formula, case, theory, remark, "E_TS(covered) − E_TS(clean), both relative to the gas phase [eV]"
the reaction Ru(acac)2(CO)2* → Ru(CH3C(O)CHC(CH2)O)(acac)(CO)2* + H* on Ru(0001) precovered with 13.2 Al per nm², "1.59 nm² cell, acac: acetylacetonate", RPBE//rev-vdW-DF2, the surface itself rearranges; the search may have missed a lower arrangement of the layer; it binds differently on the clean surface, 0.77
the reaction Ir(MeCp)(chd)* + O* → Ir(cyclo[C(CH2)CHCHCHCH])(chd)* + OH* on Ir(111) precovered with 7.4 O per nm², "1.61 nm² cell, chd: 1,3-cyclohexadiene", rev-vdW-DF2, this method missed its lab check on clean surfaces' barriers; the clean surface's cell may differ in width, 0.93
fluorine-assisted activation H2* + F* → HF* + H* on Mo(110) precovered with 7.1 F per nm², 1.12 nm² cell, RPBE//rev-vdW-DF2, "the layer rearranges into a higher form than its reference, and a lower one may exist; the clean surface's value is doubtful", 0.93
reaction of adsorbed Rh(CH2CHCH2)3 with adsorbed O to give adsorbed Rh(CH2CHCH2)2(CH2CHCH) and adsorbed OH on Rh(111) pre-covered with 5.1 O atoms per nm², 1.57 nm² cell, r²SCAN+rVV10//rev-vdW-DF2, the same calculation in rev-vdW-DF2 missed its lab check on clean surfaces' barriers; the slab's lower magnetic state isn't used; the clean surface's cell may differ in width, 0.40
reaction Al(CH3)3* → Al(CH3)2* + CH3* on Al/Ni-terminated NiAl(110) precovered with 2.4 acac per nm², "1.64 nm² cell, acac: acetylacetonate", optB88-vdW//rev-vdW-DF2, the same calculation in rev-vdW-DF2 missed its lab check on clean surfaces' barriers; the clean surface's cell may differ in width, 0.34
Si3H8* → SiH3SiHSiH3* + H* on Si-terminated tetragonal MoSi2(112) with 16.9 preadsorbed Si atoms/nm², 1.24 nm² cell, optB88-vdW//rev-vdW-DF2, the same calculation in rev-vdW-DF2 missed its lab check on clean surfaces' barriers; the layer has a lower arrangement that the search missed; the surface itself rearranges; counts from the reactant's rearranged layer; it binds differently on the clean surface, -0.14
reaction HCl* → Cl* + H* on Al-terminated θ-CuAl2(001) precovered with 5.5 Cl per nm², 1.46 nm² cell, rev-vdW-DF2, this method missed its lab check on clean surfaces' barriers; the clean surface's value is doubtful, 0.17